Li$_2$Nb$_4$O$_{11}$ (space group No. 9) was studied in HSE06, where its calculated band-gap energy equals 4.49 eV.
lead telluride (space group No. 194) was studied in r2SCAN+rVV10, where its B$_0$ equals 44 GPa. Experiment gives PbTe (Fm-3m) a bulk modulus of 40.1 GPa.
CuIn$_5$K$_4$Se$_{10}$ (space group No. 5) was studied in r2SCAN+rVV10, where its calculated band-gap energy equals 1.56 eV.
YAl2C2 (space group P-3m1) was studied in r2SCAN, where its minimum plasma energy over polarizations equals 1.37 eV, its intermediate-to-maximum principal plasma frequency ratio equals 1, its solar absorptance α$_s$ (flat surface) equals 50 %, its T$_{vis}$ (daylight, 200 nm thick film) equals 0.00 %, its plasmonic quality factor −ε$_1$/ε$_2$ at 555 nm equals 0.00 and its optical reflectivity at a wavelength of 555 nm equals 19 %.
Within r2SCAN, CsTlZrTe2Se (space group P21/c) is found to have a G of 5 GPa and a Young's modulus (Y) of 13.6 GPa.
As$_2$Cu$_4$Mg (space group No. 136) was studied in PBEsol, where its V/N equals 14.6 Å3/atom.
Within HSE06, orthorhombic Ag3DyCs2Te4 (space group Pnma, no. 62) (remark: 4f levels left out) is found to have a calculated band-gap energy of 1.53 eV.
Within r2SCAN, Ca122 (space group No. 139) is found to have a formation energy from the elements of -0.58 eV per atom.
Within PBEsol, Ba3Al2ThO8 (space group P21) is found to have a V/N of 15.2 Å3/atom.
The (0001) surface of LiTi6C5O2 (space group R-3m) was studied in r2SCAN, where its electron work function equals 1.42 eV.
Within r2SCAN, AlZn$_3$ (space group No. 166) is found to have a ρ$_{calc}$ of 6.26 g/cc, a formation energy ΔE$_{cp}$ relative to the most competing phases of 27 meV atom⁻¹, a cohesive energy (E$_{coh}$) of 1.98 eV per atom and a Fermi-level density of states of 0.26 per eV per atom.
Within r2SCAN, PdPtGa2 (space group P-3m1) is found to have a formation energy from the elements of -0.62 eV per atom.
AlGa$_2$LiMg$_6$Te$_9$ (space group No. 13) was studied in HSE06, where its calculated band-gap energy equals 0.99 eV.
Within r2SCAN, BeIr$_8$Pt$_8$Si$_7$ (space group No. 216) (remark: with spin-orbit coupling) is found to have a formation energy ΔE$_{cp}$ relative to the most competing phases of 42 meV atom⁻¹.
Al$_9$InNi$_6$Tb$_2$ (space group No. 191) was studied in r2SCAN, where its V/N equals 15.4 Å3/atom.
kesterite Ag$_2$SnTe$_4$Zn was studied in r2SCAN, where its V/N equals 32.2 Å3/atom.